Computed values

GaSb (space group F-43m) doped with 2.7×10²⁰ cm⁻³ Zn occupying 1.56% of the Ga sublattice, ordered neutral dopants, lattice constants fixed at pristine r2SCAN+rVV10 values
functional: r2SCAN
remark: not checked against measurements
spin-orbit correction to the Fermi level's depth below the valence band maximum of the undoped host with rigid bands at the same hole density: 0.139 eV

InAlP2 (P-4m2) with Mg on 3.12% of the In sites (3.4×10²⁰ cm⁻³), ordered alloy, periodic array of neutral dopants, at the undoped r2SCAN lattice
functional: r2SCAN
remark: not checked against measurements
spin-orbit correction to the Fermi level's depth below the valence band maximum of the undoped host with rigid bands at the same hole density: 0.024 eV

AlP (space group F-43m) doped with 3.8×10²⁰ cm⁻³ S occupying 1.56% of the P sublattice, periodic neutral impurities, r2SCAN lattice of the undoped host
functional: r2SCAN
remark: not checked against measurements
Δ(E_F − E_CBM) on switching on spin-orbit coupling for the pristine host in the rigid-band approximation (RBA) at the same n-type carrier density: 0.000 eV

Pmc2₁ MgZnO2 with an Hf-for-Mg substitution level of 3.12% (6.6×10²⁰ cm⁻³), ordered alloy, periodically repeated neutral dopants, lattice constants fixed at the undoped r2SCAN values
functional: r2SCAN
remark: not checked against measurements
Δ(E_F − E_CBM) on switching on spin-orbit coupling for the pristine host in the rigid-band approximation (RBA) at the same n-type carrier density: 0.000 eV

CdTe (space group F-43m) doped with 9.0×10²⁰ cm⁻³ Al occupying 6.25% of the Cd sublattice, ordered neutral dopants, lattice constants fixed at pristine r2SCAN+rVV10 values
functional: r2SCAN
remark: not checked against measurements
Δ(E_F − E_CBM) on switching on spin-orbit coupling for the pristine host in the rigid-band approximation (RBA) at the same n-type carrier density: -0.003 eV

Cd-substituted InAlP2 (P-4m2, 3.12% of Al atoms replaced, dopant density 3.4×10²⁰ cm⁻³), ordered alloy, periodically repeated neutral dopants, lattice constants fixed at the undoped r2SCAN values
functional: r2SCAN
remark: not checked against measurements
spin-orbit correction to the Fermi level's depth below the valence band maximum of the undoped host with rigid bands at the same hole density: 0.024 eV

Zn2SnO4 (P4122) with H replacing 3.12% of the O atoms, i.e. 1.5×10²¹ H atoms per cm³, periodic array of neutral dopants, site beside 3 Zn and 1 Sn, at the undoped r2SCAN lattice, site symmetry 1
functional: r2SCAN
remark: not checked against measurements
Δ(E_F − E_CBM) on switching on spin-orbit coupling for the pristine host in the rigid-band approximation (RBA) at the same n-type carrier density: 0.000 eV

GaAlAs2 (P-4m2) with Be on 12.5% of the Al sites (1.4×10²¹ cm⁻³), ordered alloy, periodic array of neutral dopants, at the undoped r2SCAN lattice
functional: r2SCAN
remark: not checked against measurements
spin-orbit correction to the Fermi level's depth below the valence band maximum of the undoped host with rigid bands at the same hole density: 0.094 eV

germanium-doped In2O3 (Ia-3) containing 4.8×10²⁰ cm⁻³ of substitutional Ge_In (1.56% of that sublattice), periodic array of neutral dopants, site beside 6 O, at the undoped r2SCAN lattice, site symmetry -3
functional: r2SCAN
remark: not checked against measurements; another form is close in energy, and other methods may prefer it
Δ(E_F − E_CBM) on switching on spin-orbit coupling for the pristine host in the rigid-band approximation (RBA) at the same n-type carrier density: -0.001 eV

anatase TiO2 (I41/amd) with Ta/(Ta+Ti) = 1.56% (4.6×10²⁰ cm⁻³), periodic neutral impurities, r2SCAN lattice of the undoped host
functional: r2SCAN
remark: not checked against measurements
Δ(E_F − E_CBM) on switching on spin-orbit coupling for the pristine host in the rigid-band approximation (RBA) at the same n-type carrier density: 0.000 eV

aluminum-doped cubic ZnS (space group F-43m), 3.12% Zn-site substitution, 8.0×10²⁰ cm⁻³, periodic neutral impurities, r2SCAN lattice of the undoped host
functional: r2SCAN
remark: not checked against measurements
Δ(E_F − E_CBM) on switching on spin-orbit coupling for the pristine host in the rigid-band approximation (RBA) at the same n-type carrier density: -0.001 eV